Computed values

hydrogenated a-C containing 36 atom % H (C96H54 supercell), reaction C=C + HF → C(F)-CH of one molecule with one C=C bond, at one 1.35 Å bond picked for a low transition state, with the attacked C bonded to 3 C, and the double bond's other C to 3 C at angles of 109° and 115° to the bond, with the molecule beside it, before it reacts by r²SCAN+rVV10 (remark: the glass is a bond-switching model) -> q_Bader(attacked C) -0.02 e, Bader charge of the double bond's other C -0.16 e, net atomic charge of the molecule's F from Bader analysis -0.80 e, transferred-H Bader charge 0.71 e